First-principles data

| Compound | Symmetry | Theory | Hole mass (harmonic mean over directions) [m_e] |
|---|---|---|---|
| CdZnS2 | Cm | DFT (PBEsol) | 0.417 |